TASK predicts that the In_Cd defect (site 2 of 2) in cadmium zinc sulfide (CdZn2S3) in Cm (1 of 6 replaced) (remark: doubtful) has a net spin moment of the cell of 1 μB.
r2SCAN+D3(BJ) gives the neutral V_H defect in CsHSe in R3m (calculated in a cell of 36 atoms) a net spin moment of the cell of 1 μB and a largest spin moment on one atom of 0.869 μB.
v2-sregTM gives the Hg_In defect in indium tantalum oxide (InTaO4) in Pnc2 (1 of 4 replaced) a net spin moment of the cell of 0.999 μB and a largest spin moment on one atom of 0.216 μB.
GGA-PBEsol predicts that Rh substituting for Cu in 2H-CuAlO2 in P63/mmc (25% Rh) (remark: doubtful) has a net spin moment of the cell of 0.314 μB and a largest spin moment on one atom of 0.250 μB.
GGA-PBEsol gives substitutional vanadium on the Ti site (site 1 of 2) in La2Ti2SiO9 in C2/m (1 of 4 replaced) (remark: doubtful) a net spin moment of the cell of 0.999 μB.
HSE predicts that the Pb_Nb defect in barium niobium oxide (BaNb2O6) in Pbam (doped with 25% lead) (remark: doubtful) has a net spin moment of the cell of 1 μB.
BEEF-vdW predicts that the Fe_Si defect in orthorhombic SiS2 (1 of 16 replaced) has a net spin moment of the cell of 4 μB and a largest spin moment on one atom of 2.950 μB.
LDA predicts that the Bi_Mg defect in barium magnesium hydride (BaMgH4) in Cmcm (1 of 8 replaced) (remark: doubtful: the moment doesn't fit the electron count, so bands are partly filled on this k-mesh) has a net spin moment of the cell of 0.844 μB and a largest spin moment on one atom of 0.288 μB.
r2SCAN+D3(BJ) gives Ge substituting for N (site 1 of 2) in AgC4N3 in Ima2 (1 in 12) a net spin moment of the cell of 1 μB and a largest spin moment on one atom of 0.069 μB.
r2SCAN+rVV10 gives the neutral V_O defect (2-fold site) in RbFeS2O8 in P-3 (calculated in a cell of 36 atoms) (remark: not the ground state) a net spin moment of the cell of 15 μB and a largest spin moment on one atom of 4.076 μB.
GGA-PBEsol predicts that the neutral V_Cs defect in intermetallic CsRbHgSn in Amm2 (calculated in a cell of 32 atoms) (remark: doubtful: the moment doesn't fit the electron count, so bands are partly filled on this k-mesh) has a net spin moment of the cell of 0.742 μB and a largest spin moment on one atom of 0.046 μB.
SCAN+rVV10 predicts that the neutral V_As defect (site 2 of 5) in ordered Ga0.75Al0.25P0.375As0.625 in Pm (calculated in a cell of 32 atoms) (remark: doubtful) has a net spin moment of the cell of 0.481 μB and a largest spin moment on one atom of 0.099 μB.